First-principles data

- [Co(H2O)6]²⁺ + C2H3N3 ⇌ [Co(C2H3N3)(H2O)5]²⁺ + H2O in water, ligand, in any protonation state: 1,2,3-triazole: PBE0-D3(BJ)/SMD//B3LYP-D4 with no outer waters (remark: the same calculation in ωB97M-V/SMD missed its lab check; the method's mean absolute error on like measurements is 8.8 log units) log K for binding at 25 °C 1.1